| crystal | system | method | remark | +3/+2 trap level above the valence band edge of amorphous HfO2 [eV] | +2/+1 trap level above the valence band edge of amorphous HfO2 [eV] |
|---|---|---|---|---|---|
| near-interface O vacancy with 2 N substituted for 2 O beside it, for amorphous HfO2 on amorphous SiO2 | in the amorphous HfO2, 1.2 Å away from interface 1 | HSE | one site in one model; a metastable level; involves a charge at which two N have bonded as N2 or its anion; the defect moves or rebonds away from this site; includes a wider rearrangement of the stack; this method missed its lab check | 2.56 | 3.01 |